Relaxed structures from a DFT study of an O vacancy holding one H in amorphous In-Mg-Zn oxide (In:Mg:Zn = 3:1:2)

They can include metastable forms and reference structures, such as a clean host or a free molecule. Learned potentials proposed many of the starting structures, and made any amorphous part.

A periodic cell (HIn36Mg12O89Zn24, charge +1), relaxed in r2SCAN:
162
Lattice="12.8256 0 0 0 12.8256 0 0 0 12.8256" pbc="T T T"
In 1.623 9.961 0.026
Zn 2.162 2.92 0.198
O 4.488 11.702 0.301
O 9.818 11.533 0.42
O 11.771 7.615 0.508
In 10.812 9.589 0.867
In 3.284 5.647 1.047
Zn 6.478 5.574 1.066
In 10.985 5.709 1.089
O 7.6 7.242 1.143
In 5.964 8.554 1.085
In 12.218 2.562 1.202
O 10.47 3.675 1.222
O 12.595 10.554 1.202
Mg 0.482 12.467 1.211
O 2.142 1.249 1.307
O 7.546 4.024 1.455
O 7.276 10.351 1.463
O 6.963 0.431 1.59
In 9.562 0.477 1.74
O 4.906 6.773 1.65
O 1.787 8.956 1.824
O 2.8 3.801 1.966
Zn 0.62 7.312 1.969
O 11.768 0.673 2.077
In 5.604 11.626 2.15
Zn 6.793 2.289 2.272
O 12.583 5.587 2.439
O 9.809 9.078 2.643
O 4.974 9.506 2.632
Zn 8.607 7.499 2.767
In 3.473 1.814 2.904
O 8.75 2.096 2.945
O 9.82 6.009 2.861
O 2.35 6.425 2.904
In 3.345 8.282 3.036
O 0.215 2.886 3.088
O 1.264 12.029 3.103
O 5.271 2.636 3.33
In 8.918 4.127 3.313
In 0.52 10.057 3.303
In 8.448 10.524 3.331
O 4.276 12.646 3.335
In 1.469 4.528 3.495
O 12.394 8.18 3.544
O 9.421 12.273 3.537
In 0.379 0.967 3.759
O 6.557 10.891 4.249
In 11.535 6.163 4.291
O 7.414 7.471 4.34
Mg 8.716 0.967 4.469
Mg 10.872 9.104 4.487
O 2.365 9.711 4.485
In 2.85 11.861 4.646
O 7.354 4.126 4.74
O 2.389 1.353 4.756
O 11.884 10.8 4.814
O 4.306 7.778 4.859
In 6.011 8.942 4.854
O 10.253 4.35 5.019
Mg 6.066 2.683 5.065
O 2.795 4.326 5.248
O 0.092 4.806 5.158
O 9.059 9.681 5.201
Zn 6.809 5.844 5.307
Mg 3.89 5.953 5.443
O 7.061 1.039 5.472
Zn 11.716 3.137 5.565
O 12.398 1.269 5.656
Zn 10.98 12.422 5.7
O 10.786 7.47 5.755
Zn 8.878 7.811 5.87
In 6.144 12.082 5.893
O 9.845 1.123 5.993
Zn 2.957 8.731 6.061
O 4.232 11.628 6.321
O 1.438 11.739 6.342
Mg 3.239 2.695 6.422
Zn 12.733 10.537 6.544
Zn 1.149 0.833 6.593
O 5.354 5.56 6.656
O 5.18 2.65 6.829
In 1.357 5.136 6.753
O 8.059 6.203 6.812
O 2.753 6.773 6.901
O 6.251 8.991 6.949
In 9.532 4.664 7.007
Zn 9.121 10.421 7.005
In 8.282 1.191 7.318
O 7.69 11.793 7.319
O 10.879 11.332 7.419
O 11.421 3.613 7.507
Mg 6.337 4.132 7.592
O 2.599 1.131 7.738
O 0.106 6.384 7.847
Mg 11.256 7.674 7.807
O 0.075 9.111 7.78
O 8.156 3.337 7.911
O 9.12 8.683 7.933
O 2.962 9.402 7.873
In 2.86 11.613 7.968
O 2.474 3.986 8.132
In 7.313 7.565 8.21
Zn 1.519 7.77 8.223
Zn 4.835 9.196 8.287
Zn 11.261 2.004 8.505
In 4.023 5.761 8.497
Zn 5.136 1.931 8.615
O 10.244 5.935 8.579
Mg 11.952 5.037 8.796
O 9.71 1.039 9.017
O 6.914 1.1 8.984
Zn 10.208 11.97 9.147
Mg 2.14 2.317 9.246
O 5.38 7.444 9.175
O 5.329 4.293 9.291
In 6.977 11.839 9.329
O 5.03 10.911 9.364
O 1.381 11.648 9.426
O 0.058 2.095 9.557
In 12.706 10.163 9.601
Mg 8.465 2.481 9.783
O 2.476 6.589 9.777
O 11.255 8.518 9.794
H 4.234 1.734 9.857
Mg 9.363 8.931 9.957
O 8.736 10.854 10.024
Zn 9.602 5.542 10.312
O 8.121 7.215 10.256
O 11.626 11.811 10.522
O 10.033 3.52 10.647
O 12.418 5.549 10.63
In 0.591 0.277 10.779
Zn 6.164 7.135 10.948
O 2.238 1.59 11.131
Zn 11.897 2.96 11.13
O 0.841 8.972 11.129
In 1.529 5.168 11.239
Zn 2.685 7.837 11.182
O 7.291 2.897 11.347
In 5.253 3.725 11.317
In 12.177 7.497 11.312
In 4.937 10.548 11.445
O 6.714 11.979 11.466
O 6.386 9.031 11.884
Zn 10.577 12.812 11.931
O 3.255 4.288 12.017
O 5.873 5.612 12.038
O 9.502 9.007 12.098
O 3.49 9.235 12.089
O 12.05 1.224 12.221
O 9.591 5.694 12.271
Zn 8.553 7.332 12.296
In 8.129 10.613 12.281
In 6.851 1.032 12.394
O 1.557 11.983 12.416
In 3.337 0.473 12.528
O 4.948 1.915 12.498
O 0.386 3.707 12.503
O 9.081 1.28 12.631
In 8.924 3.533 12.607
O 1.844 6.678 12.676

A periodic cell (HIn36Mg12O89Zn24, charge +1), relaxed in HSE06:
162
Lattice="12.8256 0 0 0 12.8256 0 0 0 12.8256" pbc="T T T"
In 1.626 9.983 0.03
O 4.5 11.765 0.233
Zn 2.197 2.977 0.257
O 9.817 11.53 0.427
O 11.744 7.6 0.506
In 10.797 9.58 0.885
Zn 6.506 5.562 1.055
In 3.292 5.686 1.071
In 10.984 5.702 1.11
In 5.98 8.536 1.093
In 12.22 2.554 1.176
O 10.498 3.674 1.192
O 7.618 7.245 1.153
O 12.565 10.547 1.209
Mg 0.432 12.448 1.203
O 2.214 1.286 1.295
O 7.577 4.012 1.462
O 7.268 10.359 1.477
O 6.921 0.441 1.575
O 4.945 6.747 1.637
In 9.557 0.47 1.748
O 1.761 8.981 1.822
O 2.832 3.856 1.994
Zn 0.611 7.338 2.003
O 11.755 0.686 2.076
In 5.56 11.625 2.093
Zn 6.799 2.293 2.273
O 4.865 9.571 2.443
O 12.582 5.61 2.46
O 9.782 9.081 2.648
Zn 8.615 7.477 2.785
In 3.493 1.806 2.91
O 9.824 5.98 2.877
O 2.366 6.474 2.922
O 8.764 2.09 2.954
O 0.272 2.893 3.017
In 3.333 8.349 3.039
O 1.241 12.043 3.091
O 5.274 2.623 3.34
In 8.918 4.11 3.338
In 0.494 10.077 3.303
In 8.405 10.508 3.34
O 4.278 12.632 3.331
In 1.474 4.553 3.487
O 12.378 8.201 3.549
O 9.356 12.261 3.523
In 0.386 0.996 3.726
In 11.534 6.161 4.305
O 6.505 10.791 4.277
O 7.431 7.429 4.372
Mg 8.69 0.957 4.469
Mg 10.85 9.107 4.483
O 2.35 9.734 4.476
In 2.841 11.87 4.625
O 2.377 1.35 4.724
O 7.355 4.094 4.74
O 4.329 7.829 4.843
O 11.866 10.794 4.81
In 6.083 8.881 4.988
Mg 6.063 2.665 5.072
O 10.239 4.364 5.05
O 0.093 4.799 5.15
O 2.792 4.359 5.239
O 9.026 9.655 5.201
Zn 6.825 5.801 5.332
Mg 3.888 5.989 5.427
O 7.039 1.01 5.474
O 12.386 1.282 5.606
Zn 11.703 3.147 5.587
Zn 10.975 12.436 5.696
O 10.805 7.473 5.756
Zn 8.905 7.782 5.914
In 6.128 12.056 5.873
O 9.815 1.117 5.987
Zn 2.965 8.762 6.053
O 1.414 11.743 6.314
O 4.21 11.664 6.316
Zn 1.157 0.846 6.529
Mg 3.244 2.747 6.451
O 5.337 5.556 6.644
Zn 12.699 10.54 6.553
In 1.367 5.157 6.73
O 5.178 2.653 6.826
O 8.053 6.178 6.854
O 2.757 6.794 6.889
In 9.526 4.647 7.041
O 6.282 8.966 7.035
Zn 9.103 10.405 7.006
In 8.267 1.172 7.315
O 7.664 11.778 7.306
O 10.861 11.333 7.398
O 11.411 3.615 7.523
Mg 6.318 4.127 7.599
O 2.58 1.145 7.707
O 0.11 6.384 7.821
Mg 11.264 7.675 7.822
O 0.08 9.123 7.807
O 8.141 3.321 7.913
O 9.136 8.658 7.934
O 2.982 9.427 7.861
In 2.812 11.62 7.928
O 2.462 3.992 8.101
Zn 1.519 7.767 8.217
In 7.335 7.54 8.256
Zn 4.837 9.19 8.347
Zn 11.245 2.015 8.531
In 4.022 5.767 8.492
Zn 5.145 1.891 8.598
O 10.255 5.923 8.592
Mg 11.972 5.049 8.79
O 9.696 1.031 9.006
O 6.914 1.068 8.975
Zn 10.215 11.965 9.138
Mg 2.131 2.311 9.221
O 5.385 7.42 9.186
O 5.317 4.312 9.29
In 6.999 11.818 9.333
O 5.089 10.885 9.399
O 1.38 11.637 9.419
O 0.051 2.086 9.556
In 12.713 10.156 9.628
H 4.204 1.752 9.831
Mg 8.464 2.466 9.781
O 2.481 6.59 9.771
O 11.261 8.513 9.814
Mg 9.373 8.93 9.964
O 8.75 10.842 10.006
Zn 9.626 5.513 10.328
O 8.131 7.225 10.268
O 11.636 11.812 10.509
O 12.458 5.564 10.62
O 10.045 3.501 10.652
In 0.597 0.269 10.771
Zn 6.171 7.129 10.958
O 2.238 1.558 11.076
Zn 11.925 2.951 11.131
Zn 2.659 7.849 11.182
O 0.816 8.976 11.161
O 7.311 2.881 11.348
In 5.264 3.728 11.303
In 1.551 5.175 11.256
In 12.174 7.491 11.326
In 4.958 10.545 11.456
O 6.764 11.974 11.472
O 6.381 9.023 11.905
Zn 10.586 12.803 11.944
O 3.271 4.307 12.025
O 5.923 5.585 12.024
O 3.457 9.284 12.035
O 9.499 9.019 12.112
O 12.065 1.209 12.224
O 9.607 5.683 12.281
Zn 8.578 7.327 12.305
In 8.133 10.609 12.303
In 6.845 1.027 12.386
O 4.958 1.925 12.44
O 1.536 11.996 12.434
In 3.328 0.508 12.488
O 0.414 3.699 12.498
In 8.935 3.511 12.611
O 9.084 1.274 12.659
O 1.869 6.681 12.677
